First-principles data

crystal & symmetry & system & functional & remark & result \\
\hline
an interstitial N2 molecule in amorphous Ga-Zn oxide (Ga:Zn = 1:5) & - & charge 0, as an N2 molecule, with N bonded to Zn at 2.43 Å, and N bonded to no metal & r2SCAN meta-GGA & a learned potential made the glass & nitrogen–nitrogen bond length 1.096 angstrom; wavenumber of the highest harmonic normal mode of the defect in a frozen host 2366 cm⁻¹; average Bader charge of those N atoms -0.05 e \\
WC & P$\bar{6}$m2 & vacancies created by randomly removing W atoms, concentration 24% on the tungsten sublattice, 11.8 per 100 sites overall & r²SCAN on PBEsol geometries & some light atoms bonded to each other; not fully relaxed & rough proportion of the projected density of states (PDOS) at the Fermi energy due to tungsten 77 %; rough proportion of the projected density of states (PDOS) at the Fermi energy due to carbon 23 % \\
layered hexagonal AlN co-doped with 4.17 cat% Zn and 4.17 cat% Zr, held flat & - & fully relaxed, single Al$_{44}$Zn$_2$Zr$_2$N$_{48}$ SQS & HSE06 on r²SCAN+rVV10 geometries & not checked against measurements & ΔE$_v$ relative to wurtzite (anion alignment) 0.88 eV; conduction-band offset relative to the wurtzite phase, aligned at the anions -0.01 eV \\
PSG with a 1:8 P:Si atomic ratio (modeled as Si$_{32}$P$_4$O$_{74}$) & - & reaction Si-O + H2O → Si-OH + H-O of one molecule with one Si-O bond, at one 1.65 Å bond picked for a low product, with the attacked Si bonded to 4 O, and the leaving O to 1 P and 1 Si at an angle of 130° to the bond, in the product & r²SCAN+rVV10 & the glass is a bond-switching model & atoms-in-molecules (AIM) charge on the Si undergoing attack 3.26 e; AIM charge on the departing oxygen atom -1.46 e; q$_{Bader}$(O of the molecule) -1.47 e; AIM charge on the hydrogen atom being transferred 0.69 e \\
monoclinic HfO$_2$ & - & W substituting for Hf, total spin moment of 0 μB in the +2 charge state and 1 μB in the +1 charge state & DD-r²SCAN & such barriers missed their lab check, and real ones can be far lower & electron capture barrier E$_b$ (classical, CCD, initial charge state q = +2) 1.58 eV; activation barrier for capture of an electron at charge +2, Marcus model 1.62 eV \\
Al on N's site in a stack of amorphous HfO2 between TiN(001) electrodes & - & 2.6 Å from the electrode's outer plane at interface 1, at a site bonded to 5 Ti, 8.6×10¹³ per cm² & HSE06 hybrid DFT & one site in one model; the defect moves or rebonds away from this site; includes a wider rearrangement of the stack; only its sign was checked against measurements & shift in electron barrier height (positive if the EWF increases) -0.08 eV \\
unmodified iridium (111) & - & ordered monolayer of the thiol C18H38S (R-SH → RS* + ½ H2, R = octadecyl), packing density 5.24 molecules/nm², 1 per supercell & optB88-vdW on rev-vdW-DF2 geometries & this kind of calculation missed its lab check; such changes were mostly too negative; noisy by about 0.05 eV & ΔWF upon coating -2.28 eV \\
product complex (PC) for the ligand exchange MoO$_2$Cl$_2$(g) + AlI$_3$(g) → MoO$_2$ClI(g) + AlClI$_2$(g) & - & singlet state & PW6B95-D3(BJ)//ωB97X-D3(BJ) & not checked against measurements & H − H(separated reactants) at 298 K -108.2 kJ/mol \\
oxidative addition (OA) saddle point of the gas-phase reaction RhCl(CO) + CH$_4$ → RhH(CH$_3$)Cl(CO) & - & along the triplet reaction coordinate & ωB97X-D3(BJ) & - & breaking carbon–hydrogen bond distance 1.90 angstrom; Mayer bond order for the C-H bond being cleaved 0.19; incipient Rh–C bond distance 2.08 angstrom; Mayer bond order between the bond-forming Rh and C atoms 0.84; incipient Rh–H bond distance 1.56 angstrom; Mayer bond order between the bond-forming Rh and H atoms 0.77 \\
hcp Ru (11$\bar{2}$2)[1$\bar{1}$00] symmetric tilt grain boundary containing Mn & - & 0.95 nm² per solute atom & r2SCAN meta-GGA & only its sign was checked against measurements; the host has moments that may be an artifact & Rice-Wang ΔW$_{sep}$ per solute, most favorable free-surface site on either side of the fracture (< 0 embrittling) -0.74 eV; change in the Griffith work of interfacial separation due to the solute (most stable site on either fracture surface) -0.13 J m-2 \\
dried amorphous SiO2, with strained, exposed Si and 1.4 free OH per nm² & - & O atom (in C4H10O3P; bonded to P; accepting an H bond from O) of reacted BuPO3H2 (split into C4H10O3P (on Si) and H (on O)), coverage 0.69 per nm² & HSE06 ΔSCF on r²SCAN+rVV10 geometries & its lab check passed, but had no case like this; one small patch, and a learned potential made the glass; the surface is metastable, as it has a lower form; other products may be lower & binding energy E$_b$ of the oxygen 1s level with respect to the vacuum level of the surface without adsorbates (calibrated to one measured line) 537.10 eV; O 1s binding energy shift relative to the substrate peak -1.06 eV \\
surface reaction Ta(CH$_3$)I$_4$_ads → TaI$_4$_ads + CH$_3$_ads on Al$_3$Ta(110), Al termination & - & - & harmonic transition-state theory on optB88-vdW//rev-vdW-DF2 & the same calculation in rev-vdW-DF2 missed its lab check on barriers & decadic logarithm of the forward rate coefficient in s⁻¹ at 200 °C 9.7; decadic logarithm of the forward rate coefficient in s⁻¹ at 300 °C 10.2; decadic logarithm of the forward rate coefficient in s⁻¹ at 400 °C 10.5; common logarithm of the rate constant of the back reaction in s⁻¹ per site, at 300 °C and unit coverages -0.1 \\
the gas-phase dissociation Si(SiMe3)Cl2⁺ → Si(SiMe3)Cl + Cl⁺ & - & - & ωB97M-V//ωB97X-D3(BJ) & not checked against measurements & dissociation energy (T = 0 K) 10.04 eV \\
electron-induced heterolysis Os(OH)$_2$ → Os(OH)⁺ + OH⁻ in the gas phase & - & - & CCSD(T)//ωB97X-D3(BJ) & not checked against measurements; a ground state's spin is unsure & thermochemical threshold at 0 K 10.92 eV \\
nitrogen substituting for oxygen in amorphous InGaZnO$_4$ with a low density of 4.75 g/cm³ & - & on a host O site, original nearest neighbours Ga (1.86 Å), Ga (1.89 Å) and In (2.23 Å) & HISS & a learned potential made the glass; not checked against measurements, and a related check on crystals missed; one site in one model; includes a lasting rearrangement of the glass & transition level (+/−) below E$_c$ 1.33 eV; transition level (+/−) above E$_v$ 2.26 eV \\
gaseous NH2Br⁺ & - & doublet, cation of: bromoamine & ωB97X-D3(BJ) & - & harmonic normal-mode frequency no. 1 of 6 counted from the lowest 529 cm⁻¹; harmonic normal-mode frequency no. 2 of 6 counted from the lowest 846 cm⁻¹; harmonic normal-mode frequency no. 3 of 6 counted from the lowest 1022 cm⁻¹; harmonic normal-mode frequency no. 4 of 6 counted from the lowest 1578 cm⁻¹; harmonic normal-mode frequency no. 5 of 6 counted from the lowest 3472 cm⁻¹; harmonic normal-mode frequency no. 6 of 6 counted from the lowest 3612 cm⁻¹ \\
clean Si(001)-2×1 & - & band of the skeletal bend at C bonded to four Si (mixed with the motion of the slab's own bonds; symmetric Si-C stretch of C bonded to four Si; one mode per cell) at the reacting site after the step SiH2Cl2(g) → SiHCl2* + H* (at the two atoms of one dimer (bare Si and bare C)), 2.4 nm² cell & rev-vdW-DF2 & not checked against measurements; the product may have lower forms & per-cell infrared absorption intensity for light polarized normal to the surface 0.2 km/mol \\
dissociation of adsorbed HCN into adsorbed CN and H on Co(0001) & - & - & rev-vdW-DF2 & - & length of the breaking C-H bond in the transition state 1.60 angstrom; abs(ν$_{imag}$) at the TS, rigid slab 850 cm⁻¹; net QTAIM charge on the adsorbate in the transition state -0.87 e; E$_{ZPE}$(TS) − E$_{ZPE}$(IS) -0.15 eV \\
freestanding rutile-type TiO$_2$ (P42/mnm) nanosheet with (101) faces and a thickness of 6 cation layers & - & 2×1 slab, coverage of 2 NH$_3$ per 50 Å² on each face & r²SCAN+rVV10 & the same calculation in HSE06 missed its lab check; sensitive to the arrangement of H; the k-mesh can miss a band edge & depth of the bulk valence band maximum below the average of the two surface vacuum levels 4.63 eV \\
isolated neutral F–As atom pair & - & lowest state found, head-on (180° c.m. scattering), c.m. energies & scalar-relativistic r²SCAN & not checked against measurements & closest-approach distance at 1 eV 1.328 angstrom; closest-approach distance at 3 eV 1.282 angstrom; closest-approach distance at 10 eV 1.180 angstrom; closest-approach distance at 30 eV 1.034 angstrom; closest-approach distance at 100 eV 0.836 angstrom; closest-approach distance at 300 eV 0.626 angstrom \\
clean RuAl(110) surface & - & surface Al atom (bonded to 6 Ru and 2 Al, and to Mo of the adsorbate; 0.3 Å below the adsorbate-free surface's top heavy atom) beside intact adsorbed MoCl5, at a coverage of 1.00/nm² & r²SCAN on r²SCAN+rVV10 geometries & at best metastable, as a reacted form is lower & ground-state Bader charge of Al 1.69 e; Bader atomic charge q(Al) in the core-hole final state, hole charge counted 0.23 e \\
gas-phase dissociative electron attachment e⁻ + FeCpH → FeH + Cp⁻ & - & - & PBE0-D3(BJ)//ωB97X-D3(BJ) & not checked against measurements & thermochemical threshold at 0 K 1.95 eV \\
the gas-phase ligand exchange NbF5 + BH3 → NbHF4 + BH2F & - & - & r²SCAN-D4//ωB97X-D3(BJ) & not checked against measurements & enthalpy change of the reaction at 298 K 21.8 kJ/mol \\
water-solvated [MoO(O$_2$)$_2$(H$_2$O)$_2$] complex & - & distorted pentagonal bipyramidal, singlet, ligand bound by 4 O; ligand, in any protonation state: peroxide & B3LYP-D4/C-PCM with no outer waters & - & highest harmonic frequency 3836 cm⁻¹ \\
1,2,4-triazole adsorbed on amorphous Al2O3 with 7.2 OH per nm² & - & coverage 0.90 × 10¹⁴ cm⁻², molecular state & r²SCAN+rVV10 & one small patch, and a learned potential made the glass; the surface is metastable, as it has a lower form & min. d(N–Al), adsorbate N to surface Al 2.02 angstrom; minimum H-bond length, adsorbate N-H···O (H···acceptor distance) 1.83 angstrom; largest change in N-H bond length on adsorption 0.037 angstrom; largest change in C-N bond length on adsorption -0.014 angstrom; largest change in C-H bond length on adsorption 0.002 angstrom \\
second transition state in the aqueous cleavage of the Ge-O bond of Ge(OH)3-OSiH3 (a cluster model of SiGe's oxide) by HBr & - & 3 further explicit waters, etchant at 1 mol/L, its parts already together, associative path; at this point: Ge-O breaks & ωB97M-V/SMD//B3LYP-D4 & - & Wiberg bond index (WBI) for the Ge-O bond to the departing group 0.17; IAO atomic charge at the Ge centre 1.54 e; leaving-oxygen IAO charge -0.88 e \\
wurtzite GaN with Mg on 4.17% of the cation sites and Si on 4.17% of the cation sites & - & stress-free, one quasi-random Ga44Mg2Si2N48 cell & r²SCAN+rVV10 & - & average Born effective charge of Ga perpendicular to the c axis 2.63 e; average Born effective charge of Ga along the c axis 2.76 e; average Born effective charge of Mg perpendicular to the c axis 1.86 e; average Born effective charge of Mg along the c axis 1.99 e; average Born effective charge of Si perpendicular to the c axis 3.12 e; average Born effective charge of Si along the c axis 3.19 e \\
Sb adatom on freestanding monolayer 1T-HfS$_2$ & - & - & r²SCAN+rVV10 & such values missed their lab check & double donor level (2+/+) above E$_v$ 0.49 eV; double donor level (2+/+) below E$_c$ 1.14 eV; defect level ε(+2/+1) with respect to the vacuum level -6.22 eV; donor level (+/0) above E$_v$ 1.21 eV; donor ionization energy (+/0) 0.41 eV; defect level ε(+1/0) with respect to the vacuum level -5.50 eV \\
TiN(111), with a full layer of O in the places of the next N, after adsorbing 9.7 F per nm² & - & reaction 1/2 F2(g) → F(surface), in-plane supercell area: 0.93 nm2 & rev-vdW-DF2//r²SCAN+rVV10 & not checked against measurements; a rebuilt layer, which a real surface needn't reach & avg. reaction energy, zero to current coverage -3.47 eV; mean ΔE$_{rxn}$ from 6.5 nm⁻² up to this coverage -3.37 eV \\
CuAl(100) surface & C2/m & outer planes as cut: Cu/AlCu/Cu/Al at depths of 0.0/1.1/2.2/2.3 Å, axes: 12.1 × 4.1 × 6.9 Å & RPBE//rev-vdW-DF2 & not checked against measurements & γ$_{surf}$ (at mid-range chemical potentials) 1.69 J m-2 \\
gas-phase reaction SiH2Me2 + H2O → SiHMe2(OH) + H2 & - & - & r²SCAN-D4//PBE0-D3(BJ) & not checked against measurements; the barrier from the reactants' complex may be much higher & single-step enthalpy barrier at 298 K from separated reactants 132.8 kJ/mol \\
gas-phase dissociation GeMeI → GeI + CH3 & - & - & CCSD(T)//ωB97X-D3(BJ) & not checked against measurements & bond dissociation energy (BDE) at 0 K 2.61 eV \\